We ran PBEsol+D3(BJ) on the neutral Ga$_\text{i}$ defect in AlGa$_2$Ca$_4$ [R$\bar{3}$m] (supercell size: 28 atoms, reference: pure elements) (remark: doubtful: it includes the strain energy of another functional's geometry) and found that its formation enthalpy is -1.16 eV.